Task: estimate the GGA-PBEsol result for PdNiBi2(11-20) (P-3m1, #164) (4.2 Å thin film).
Answer: DOS within ~0.2 eV of E_F 0.525 states/eV per atom

Task: estimate the MACE-MPA-0 (machine-learned potential) result for Nb substituting for Fe in bcc Fe (Im-3m) (1 in 32).
Answer: ΔE_sub -0.07 eV